Crystal; Symmetry; Case; Theory; Remark; Calculated energy band gap [eV]; experimental value
tetragonal MgLa2O4; I4/mmm, No. 139; uniaxially strained by +0.8% along [110]; DFT-LDA; -; 2.35; -
V2H; C2/m; -; optB86b-vdW; -; 0.00; VH0.5 (alloy): band gap 0 eV (a metal, no gap)
MnFeGe4; I422; +2% biaxial strain in the (100) plane; DFT (PBEsol); -; 0.00; -
monoclinic Sc2FeAlO6; C2/m, No. 12; -; WC; -; 0.00; -
monoclinic ordered AlP0.5As0.5; Cm, No. 8; -; RPBE+D3; -; 1.48; -
rhombohedral SrAl2ZrO6; R32, No. 155; -; hybrid DFT (HSE06); -; 5.01; -
SiO2; Ima2; at 16 GPa; PBE+D3; -; 5.40; SiO2 (amorphous, fused silica) at ambient pressure: band gap 9.0 eV (298 K)
L21 LaAg2In; -; -; DFT (PBEsol); -; 0.00; -
hexagonal GST-147; P-3m1, No. 164; +6.75% [11-20]/[0001] shear strain; HSE06@PBE; doubtful: the step to a band edge, which was taken from another method's bands, may not hold here; 0.20; GeSb4Te7 (amorphous): optical gap 0.5 eV (film, optical transmission)
monoclinic ordered Si0.5Ge0.5; Cm, No. 8; -; HSEsol; -; 0.43; Si0.5Ge0.5 (alloy, amorphous): optical gap 1.45 eV (film, hydrogenated a-Si,Ge:H, about 50 at.% Ge, glow discharge, Tauc plot)
rhombohedral scandium aluminate; R3c, No. 161; lattice fixed to that of ScGaO3; DFT (PBE); -; 4.53; -
ZrS2; P-3m1; -1.5% biaxial strain in the (0001) plane; GW (G0W0 from PBE); -; 1.38; unstrained ZrS2 (P-3m1): band gap 1.7 eV